compound, system, theory, remark, "EB(In 3d5/2) (adsorbate-free surface E_vac = 0, calibrated to one experimental line) [eV]"
bare (111) surface of cubic bixbyite In2O3, "surface In atom (bonded to 5 O, and to S of the adsorbate; 0.8 Å below the adsorbate-free surface's top heavy atom; one of 2 alike) beside reacted H2S (split into SH (on In) and H (on O)), at a coverage of 0.56/nm²", r2SCAN ΔSCF on r2SCAN+rVV10 geometries, "its lab check passed, but had no case like this; its calibration, in a metal, may not carry over; other products may be lower", 449.48
clean (110) surface of InAs, "surface In atom (bonded to 3 As, and to N of the adsorbate; level with the adsorbate-free surface's top heavy atom) beside the adsorbed product of the step SiH3(NiPr2) → SiH3* + NiPr2*, at a coverage of 0.64/nm²", r2SCAN ΔSCF on r2SCAN+rVV10 geometries, "its lab check passed, but had no case like this; its calibration, in a metal, may not carry over; the product may have lower forms", 448.77